According to r²SCAN+rVV10, mercury bromide (Hg3Br2) (C2/m, no. 12) has a CBM effective mass of 0.47 m_0.
According to r2SCAN meta-GGA, potassium barium scandium fluoride (KBaScF6) (P3, no. 143) has a formation energy of -4.0 eV/atom.